Simulation summary

When the decomposition CCHCHCHC* → CHCHC* + CHC* on θ-CuAl₂(101) with Al/Cu termination is calculated with RPBE//rev-vdW-DF2 (remark: the barrier may be too low, as DFT didn't follow the whole path), the forward activation barrier from the adsorbed reactant is 1.21 eV.
We ran PBEsol on HSE06 geometries on Ba on Hf's site next to interstitial Cu in monoclinic HfO2 (P21/c) (charge 0, spin 1/2, about C1 symmetry, nucleus: Hf with 7 O at 2.06 to 2.22 Å and 1 Cu at 2.55 Å, 2.55 Å from the atom with the most spin) (remark: hardly checked against measurements for such a metal; the isotropic part lacks core polarization) and found that its A_iso(¹⁷⁷Hf) is -5.50 MHz and its dipolar ¹⁷⁷Hf hyperfine coupling constant T (A∥ = a_iso + 2T) is -0.21 MHz.